Simulation summary

| Compound | Symmetry | Case | Functional | Magnetic moment [μ_B/atom] |
|---|---|---|---|---|
| monoclinic Ti2Si2O7 | #12 | fixed Sc2Si2O7 cell | vdW-DF-cx | 0.2 |